Simulation summary

1. CuZn₂As₂O₈ (#2), (010) in-plane biaxial strain of +1.5%: PBEsol length of lattice vector a 5.175 Å, lattice parameter b 5.273 Å, lattice constant c 6.839 Å, theoretical density 4.909 g cm⁻³, mean distance to the closest neighbouring atom 1.768 Å, shortest center-to-vertex distance in the Cu coordination polyhedron 1.908 Å [observed: unstrained CuZn2As2O8 (stranskiite, P-1): density 5.1 g/cm³ (single crystal, from X-ray cell)]
2. Ta₂NbWO₈ (#10): PET-OMAD-S (machine-learned potential) atomic volume 11.5 Å^3/atom